DFT results

| Compound | Space group | System | Functional | Result |
|---|---|---|---|---|
| Al2As2O7Rb2 | No. 166 | - | DD-r²SCANH with spin-orbit coupling | computed band gap 7.68 eV |
| GeMo4Ru2Se8 | No. 2 | - | r²SCAN+rVV10 | volume 19.9 Å³ per atom |
| KMoNaO4 | No. 12 | - | r2SCAN | density 3.24 g/cm³; energy above competing phases 44 meV/atom; cohesive energy 4.92 eV/atom |
| RbSbF6 | R-3 | (11-20) surface | HSE06, with the vacuum from r²SCAN+rVV10 | ionisation energy by HSE06 11.53 eV; electron affinity by HSE06 at the most stable face 3.76 eV |
| CuSn2Zr | No. 129 | - | PBEsol | volume 19.5 Å³ per atom |
| 3R-AgO2Sc | - | - | r2SCAN | formation energy -2.50 eV per atom |
| ILi3O | No. 63 | - | r²SCAN+D4 | formation energy -1.66 eV per atom |
| HgO3V | No. 2 | - | r²SCAN+rVV10 | formation energy -1.91 eV per atom |